Compound; Space group; Functional; Remark; Energy of formation [eV/atom]; experiment
rhombohedral Zr2WCr3; #166; PET-OMat-S (machine-learned potential); -; -0.04; -
beta-BiTaO4; -; MACE-MPA-0+D3(BJ) (machine-learned potential); -; -2.47; -
CuO2Br; R-3m; DFT (PBEsol); doubtful; -0.30; -
trigonal SrAu2AgZn2; #164; DFT (LDA); doubtful: it includes the strain energy of another functional's geometry; -0.40; -
orthorhombic MgHg2S3; #36; hybrid DFT (HSE06); -; -0.66; -
Sc2Bi2Sb2Te9; Cm; MACE-MPA-0+D3(BJ) (machine-learned potential); -; -0.52; -
K2Hg2SO3Cl4; P21/m; DFT (r2SCAN); -; -1.42; -
orthorhombic Ti3SnO; #63; DFT (r2SCAN); -; -1.32; -
rhombohedral GeP; #166; PET-OMat-S (machine-learned potential); doubtful: it includes the strain energy of another functional's geometry; 0.00; GeP (C2/m): formation enthalpy -21 kJ/mol, or -0.109 eV/atom (298.15 K)
orthorhombic Y2Zn8InGa; #71; rMS-RPBEl; doubtful: it includes the strain energy of another functional's geometry; -0.30; -
tetragonal Co5Si; #123; hybrid DFT (HSE06); doubtful: it includes the strain energy of another functional's geometry; -0.13; -
tetragonal HfRu2Si2; #139; r2SCAN-L; doubtful: it includes the strain energy of another functional's geometry; -0.67; -
orthorhombic Ti8Ru6CuAg; #42; PET-OMat-S (machine-learned potential); -; -0.50; -
orthorhombic VSnS4; #31; r2SCAN+rVV10; -; -0.76; -
hexagonal CuZnAs; #186; PET-OMat-S (machine-learned potential); -; -0.05; -
tetragonal ZrSnO4; #88; DFT (LDA); doubtful: it includes the strain energy of another functional's geometry; -2.87; -
HfWO5; Pm; DFT (r2SCAN); -; -2.85; -
RbKPtTe2; Imm2; SevenNet-l3i5+D3(BJ) (machine-learned potential); -; -0.80; -
trigonal RuNiSi; #156; AM05; doubtful: it includes the strain energy of another functional's geometry; -0.51; -
tetragonal ScHfP2; #141; DFT (PBEsol); -; -1.48; -
hexagonal V4GaGeC2; #187; r2SCAN+D3(BJ); -; -0.60; -
tetragonal YFe4Si2; #136; hybrid DFT (HSE06); doubtful: it includes the strain energy of another functional's geometry; -0.17; -
tetragonal Mg2PdSn2; #141; hybrid DFT (HSE06); doubtful: it includes the strain energy of another functional's geometry; -0.46; -
orthorhombic Co2Ge; #62; r2SCAN+rVV10; doubtful: it includes the strain energy of another functional's geometry; -0.03; -